We ran r2SCAN+SOC on tetragonal CaYSeS (space group P4/mmm) (3:3 superlattice) (remark: doubtful: it includes the strain energy of another functional's geometry) and found that its heat of formation is -2.25 eV per atom.

When orthorhombic La2Y2GePTe2 (space group Cmmm) (1:1 superlattice) is calculated with PET-MAD-S 1.6 (machine-learned potential), the volume per atom is 29.6 Å³/atom.

When monoclinic CsKCAs2 (space group C2/m) (2:2 superlattice) is calculated with DFT-HSE06 (remark: doubtful), the electron effective mass is 1.27 m_e.

We ran DFT-HSE06 on Pd6AlIn (space group R-3m) (2 + 2 superlattice) and found that its DOS within ~0.4 eV of EF is 0.553 states/eV per atom.

We ran DFT (LDA) on monoclinic KInSb (space group C2/m) and found that its calculated energy band gap is 0.00 eV.

We ran ωB97X on trigonal PbMgSnSe3 (space group P3m1) and found that its calculated energy band gap is 4.37 eV.

We ran DFT-HSE06 on orthorhombic Cu3In (space group Pmmn) and found that its heat of formation is -0.05 eV per atom.

We ran PET-MAD-S 1.6 (machine-learned potential) on trigonal Sr2Ag2PBi (space group P3m1) and found that its modulus of rigidity (Hill average) is 27.61 GPa, its Young's modulus (Voigt–Reuss–Hill average) is 68.76 GPa, its second-order elastic constant C11 is 103.7 GPa, its second-order elastic constant C12 is 46.30 GPa, its second-order elastic constant C13 is 18.83 GPa and its second-order elastic constant C33 is 57.80 GPa.

We ran vdW-DF-cx on trigonal AlGaN2 (space group P3m1) (1:1 superlattice) and found that its electron effective mass is 0.22 m_e.

When ZnCdTi2O6 (space group R3) (1 + 1 superlattice) is calculated with DFT-PBEsol, the heat of formation is -2.35 eV per atom.

When hexagonal Ir2SnPb (space group P-6m2) is calculated with PET-OMat-S (machine-learned potential), the modulus of rigidity (Hill average) is 45.11 GPa, the Young's modulus (Voigt–Reuss–Hill average) is 121.5 GPa, the second-order elastic constant C11 is 158.3 GPa, the second-order elastic constant C12 is 107.4 GPa, the second-order elastic constant C13 is 113.3 GPa and the second-order elastic constant C33 is 227.8 GPa.

We ran BEEF-vdW on a 2D sheet of ZnSnO3 (double layer, interlayer rotation 180°, O over a subsurface O site) (remark: doubtful) and found that its WF is 5.70 eV.

We ran MACE-MPA-0 (machine-learned potential) on tetragonal Co4Al3Si (space group P4/mmm) and found that its bulk modulus K is 202 GPa.

When monoclinic K4ZnCdPbSn (space group Cm) is calculated with DFT-HSE06, the a-axis lattice constant is 8.538 Å, the lattice parameter b is 11.03 Å, the unit-cell edge length c is 6.450 Å, the density ρ is 3.610 g cm⁻³, the average nearest-neighbor distance ⟨dNN⟩ is 3.215 Å and the cell angle beta (conventional cell) is 91.13 deg.

We ran DFT-HSE06 on monoclinic Pb3S2I2 (space group C2/m) and found that its calculated energy band gap is 2.06 eV.

We ran DFT-r2SCAN on tetragonal Zr2Nb2AlGa (space group P4/nmm) (2:2 superlattice) and found that its heat of formation is -0.42 eV per atom.

When Pb2Sn2TeSSe2 (space group Cm) (1 + 1 superlattice) is calculated with optB88-vdW (remark: doubtful: it includes the strain energy of another functional's geometry), the heat of formation is -0.51 eV per atom.

We ran LAK on tetragonal AuCu3 (space group I4/mmm) (remark: doubtful: it includes the strain energy of another functional's geometry) and found that its heat of formation is -0.01 eV per atom. When AuCu3 (L12, Pm-3m) is measured, the formation enthalpy is -26.8 kJ/mol.

When monoclinic Hf2CoSb (space group P2_1/m) is calculated with PET-OMat-S (machine-learned potential), the heat of formation is -0.48 eV per atom.

When PtAuIn3 (space group P2/m) (1 + 1 superlattice) is calculated with DFT-r2SCAN, the average distance from Pt to its 11 nearest neighbors is 2.982 Å and the average distance from Au to its 11 nearest neighbors is 3.032 Å.

We ran WC on LaCuAuGaGe (space group Imm2) (1 + 1 superlattice) and found that its DOS within ~0.4 eV of EF is 0.377 states/eV per atom.

We ran DFT-PBEsol on tetragonal MnPt4Ni3 (space group I4/mmm) and found that its a-axis lattice constant is 3.800 Å, its unit-cell edge length c is 14.43 Å, its density ρ is 16.11 g cm⁻³, its average nearest-neighbor distance ⟨dNN⟩ is 2.606 Å and its average distance from Pt to its 12 nearest neighbors is 2.643 Å.

We ran DFT-r2SCAN on rhombohedral Ir3Rh3Sn2 (space group R-3m) (1:1 superlattice) and found that its density ρ is 15.17 g cm⁻³, its average nearest-neighbor distance ⟨dNN⟩ is 2.790 Å, its a-axis lattice constant is 5.580 Å, its unit-cell edge length c is 13.67 Å, its average distance from Rh to its 12 nearest neighbors is 2.790 Å and its average distance from Ir to its 12 nearest neighbors is 2.790 Å.

When hexagonal Na2NiCuAs2 (space group P-6m2) is calculated with DFT-HSE06, the calculated energy band gap is 0.00 eV.